Computed values

At the PBEsol on HSE06 geometries level, interstitial Mo in monoclinic HfO2 (space group P21/c) (charge +3, spin 1/2, about C1 symmetry, nucleus: O with 3 Hf at 2.12 to 2.38 Å and 1 Mo at 2.15 Å, 2.15 Å from the atom with the most spin) shows an isotropic ¹⁷O hyperfine coupling a of -0.43 MHz, an axial ¹⁷O hyperfine coupling b (A∥ = a + 2b) of -3.89 MHz, a quadrupole coupling eQVzz/h of ¹⁷O of -3.87 MHz and a net spin on the atom (in its Voronoi cell) of 0.028 electrons. At the transition-state theory on rev-vdW-DF2//r2SCAN+rVV10 level, the reaction [C4H9S]* + SiH3(NiPr2) → NiPr2* + [C4H9S]SiH3 (SiH3(NiPr2) = (diisopropylamino)silane) at a full inhibitor layer of butanethiol (bound by BuSH → C4H9S* + ½ H2; 5.9 per nm²) on bare Mo(110) (1.54 nm² cell, gas at 10 Pa) (remark: not checked against measurements; from a constrained structure, not a true saddle; the final products' energy is unknown; with estimated vibrations) shows a log10 of the net rate per site in s⁻¹, ignoring competing reactions (150 °C) of -87.0, a log10 of the net rate per site in s⁻¹, ignoring competing reactions (250 °C) of -70.7 and a log10 of the net rate per site in s⁻¹, ignoring competing reactions (350 °C) of -59.6. According to HSE06-D3//r2SCAN+rVV10, SOCl2 on Si(100)-(2×1) with each dimer atom capped by a single Cl (non-dissociative adsorption, θ = 0.85 nm⁻²) (remark: not checked against measurements; at best metastable, as a reacted form is lower in r2SCAN+rVV10) has an adsorption energy (negative if bound) of -0.34 eV. According to r2SCAN+rVV10, the reaction Si-CH3 + H2O → Si-OH + CH4 of one molecule with one Si-CH3 bond in OSG (SiCOH) with one methyl group per Si atom (modeled as Si22C22O33H66) (molecule in place ahead of cleavage of one typical 1.84 Å bond, between the attacked Si center with 3 O and 1 C ligands and a leaving C connected to 3 H and 1 Si at 111, 111 and 111 degrees to that bond) (remark: the glass is a bond-switching model) has a distance from the attacked Si to the leaving C of 1.84 Å, a distance from the attacked Si to the molecule's O of 4.05 Å, a distance from the molecule's O to the transferred H of 0.97 Å and a distance from the leaving C to the transferred H of 3.97 Å.